DFT results

| compound | symmetry | system | method | remark | result |
|---|---|---|---|---|---|
| amorphous InGaZnO4 of low density (5.24 g/cm³) | - | Zn atom (neighbours O at 1.94 and 2.00 Å; H at 1.55 Å; nearest metal In at 2.93 Å; 1.55 Å from the defect) at an O vacancy holding one H (charge 0; as H on metal; the missing O was bonded to 1 In, 1 Ga and 1 Zn; nearest metals Zn at 2.1 Å, Ga at 2.2 Å, In at 2.3 Å, Zn at 2.8 Å and In at 3.0 Å) | r2SCAN meta-GGA | a learned potential made the glass; this form is never the stable one in HSE06 | net s spin on the atom (in its PAW sphere) -0.002 electrons; net p spin on the atom (in its PAW sphere) 0.006 electrons; net d spin on the atom (in its PAW sphere) 0.007 electrons |
| diamond cubic elemental silicon | Fd-3m | Cr in an interstitial position, charge +1, spin 5/2, about Td symmetry, nucleus: Si with 4 Si at 2.35 to 2.42 Å and 1 Cr at 2.75 Å, 2.75 Å from the atom with the most spin, mean of 6 alike | HSE06 hybrid DFT | the isotropic part lacks core polarization | isotropic ²⁹Si hyperfine coupling a 1.26 MHz; axial ²⁹Si hyperfine coupling b (A∥ = a + 2b) -1.44 MHz |
| bare Ru(0001) | - | reaction Ru(cymene)(chd) → C16H21Ru* + H* (by C-H scission; Ru(cymene)(chd) = (1,3-cyclohexadiene)(p-cymene)ruthenium), 1.01 nm² cell | r²SCAN+rVV10 | this method missed its lab check on barriers; a higher saddle may lie on the way; crowded by its periodic images; the adsorbed molecule has a nearly broken bond | activation barrier (from the adsorbed state) 1.00 eV |
| Cu2O(100) with 5.6 bridging OH per nm² (a model of copper's native oxide) | - | reaction O-H* + Ru(EtCp)(dmpd) → O-Ru(EtCp)* + Hdmpd (Ru(EtCp)(dmpd) = (2,4-dimethylpentadienyl)(ethylcyclopentadienyl)ruthenium), 1.43 nm² cell | r²SCAN+rVV10 | this method missed its lab check on barriers; crowded by its periodic images; the saddle may be that of another motion | activation barrier (from the adsorbed state) 1.18 eV |
| ferroelectric Pca2_1 Hf0.5Zr0.5O2(111) film sandwiched between Co(0001) electrodes under short-circuit conditions | - | 6 cation planes thick, ordered alloy, hcp Co strained to fit the film, abrupt single-domain model, polarization counted from cubic fluorite, planes counted from the interface that the polarization points away from | r²SCAN+rVV10 | not checked against measurements | mean cation Bader charge in cation plane 1 2.57 e; mean cation Bader charge in cation plane 2 2.67 e; mean cation Bader charge in cation plane 3 2.67 e; mean cation Bader charge in cation plane 4 2.67 e; mean cation Bader charge in cation plane 5 2.67 e; mean cation Bader charge in cation plane 6 2.52 e |
| clean (111) surface of platinum | - | reaction HfCl4 → HfCl3* + Cl* at a full inhibitor layer of acetic acid (bound by AcOH → C2H3O2* + ½ H2; 7.2 per nm²), less one molecule per cell,, 1.67 nm² surface unit cell | optB88-vdW//r²SCAN+rVV10 | not checked against measurements; includes a rearrangement of the surface; the inhibitors move aside, over an unknown barrier | reaction energy (from the separated reactants to the adsorbed products) -1.53 eV |
| Ni(CH3CH(CH3)NC(CH2)NCH(CH3)CH3)(iPr-amd) adsorbed on Ni/Si-terminated NiSi(111) | - | iPr-amd: N,N'-diisopropylacetamidinate | rev-vdW-DF2 | some starts fell apart, so it may be short-lived | net Bader charge on the adsorbate -2.07 e; work function change on adsorption (one adsorbate per 1.54 nm²) -1.42 eV; highest harmonic wavenumber of the adsorbate 3112 cm-1 |
| wurtzite-type AlN with scandium on 41.7% of the cation sites, filling adjoining basal planes sequentially | - | relaxed lattice, Al28Sc20N48 simulation cell | r²SCAN+rVV10 | - | lattice constant a 3.269 Å; lattice constant c 5.163 Å |
| amorphous indium gallium zinc oxide (In:Ga:Zn = 5:1:6 in atomic ratio) with interstitial oxygen | - | at a site where it rests at charge 0 as a peroxide ion, with O bonded to Zn at 2.00 Å, In at 2.18 Å, and O bonded to Zn at 2.05 Å, In at 2.20 Å, In at 2.34 Å, Fermi level at the conduction band minimum, against ½O2 | r2SCAN meta-GGA | a learned potential made the glass; not checked against measurements, and a related check on crystals missed; a single hole may be bound too weakly; one site in one model; includes a lasting rearrangement of the glass | formation energy (charge -1) 0.28 eV |
| otherwise clean Si(001)-(2×1) surface | - | reaction Cl* + H* → HCl(g) (recombinative desorption) at the two atoms of one dimer (Ge-Cl and Ge-H), surface cell area 2.36 nm² | r²SCAN+rVV10 | - | Cl-H distance at the transition state (a bond that the reaction forms) 1.44 Å; Ge-H distance at the transition state (a bond that the reaction breaks) 2.04 Å; Ge-Cl distance at the transition state (a bond that the reaction breaks) 2.56 Å; lower bound on the transition state's imaginary frequency 186 cm-1 |
| loss of CF3 from Te(CF3)2 to give Te(CF3) in the gas phase | - | - | PBE0-D3(BJ)//ωB97X-D3(BJ) | not checked against measurements | bond dissociation energy at 0 K 2.07 eV |
| gaseous Pt(C2H4)(CO)3⁻ | - | doublet, in loosely held pieces, anion of: tricarbonyl(ethylene)platinum | ωB97X-D3(BJ) | - | shortest Pt-C distance 1.907 Å |
| 4H-SiC | P63mc | Au on C's site, 4H polytype, hexagonal (h) C site, charge +1, no free-carrier scattering, 1e20 defects/cm³ | HSE06 (partly with r²SCAN force constants) + T-matrix and Boltzmann transport | the same calculation in r2SCAN missed its lab check on dopants that give free carriers; the defect's scattering is probably a little low; from a small supercell, whose images affect the defect strongly | mean phonon-defect scattering rate (2 THz) 20 ns⁻¹; mean phonon-defect scattering rate (3 THz) 240 ns⁻¹; mean phonon-defect scattering rate (4 THz) 100 ns⁻¹; mean phonon-defect scattering rate (6 THz) 250 ns⁻¹; mean phonon-defect scattering rate (8 THz) 180 ns⁻¹; mean phonon-defect scattering rate (12 THz) 160 ns⁻¹ |
| amorphous In-Ga-Zn oxide (In:Ga:Zn = 1:1:2) | - | O atom (bonded to 4 Zn; 3.31 Å from the defect) at an O vacancy holding one H (charge -1; as H on metal; the missing O was bonded to 2 In and 2 Zn; nearest metals Zn at 1.6 Å, In at 1.9 Å, Zn at 2.3 Å, In at 2.8 Å and Zn at 3.5 Å) | HSE06 on r²SCAN geometries | such values missed their lab check; a learned potential made the glass; metals trap two of the electrons, and in HSE06 such forms are almost never as stable as charge +1 | quadrupole coupling C_Q of ¹⁷O 1.91 MHz |
| clean CoSi2(111) surface with Si–Co–Si trilayer termination | - | C atom (in C2H3O; bonded to 3 H and C) of reacted acetic acid (split into C2H3O (on Co and Si) and OH (on Si)), adsorption density 0.91 nm⁻² | r²SCAN ΔSCF on r²SCAN+rVV10 geometries | its lab check passed, but had no case like this; other products may be lower | core-level C 1s binding energy (from the Fermi level, calibrated to one measured line) 284.35 eV |
| am-HfO2 with 6.7 F per nm² of surface | - | reaction Hf(OCH3)3* + F* + CH3OH(g) → Hf(OCH3)4* + HF(g) at a top Hf atom (originally bonded to 5 F and 1 O), surface unit cell of 1.19 nm² | r²SCAN+rVV10 | not checked against measurements; one patch of a glass that a learned potential made; the surface is metastable, as it has a lower form | reaction energy of the ligand's uptake 0.33 eV |